First-principles data

| compound | symmetry | case | functional | remark | result |
|---|---|---|---|---|---|
| Rb$_{3}$Cu$_{8}$S$_{6}$ | C2/m, #12 | r2SCAN structure, axes b < c < a | r2SCAN+SOC + Boltzmann transport with a constant mean free path | the same calculation in r2SCAN missed its lab check; so anisotropic that a polycrystal's value can lie far from the mean | ordinary Hall coefficient R$_{0}$ in the weak-field limit at 295 K, averaged over directions (negative for electron-like carriers) -1.36 ×10⁻¹⁰ m³/C |
| gaseous Hf(MeCp)2 | - | name: bis(methylcyclopentadienyl)hafnium | ωB97M-V without VV10//ωB97X-D3(BJ) | not checked against measurements; a ground state's spin is unsure | mean static electronic polarisability 27.5 Å^3 |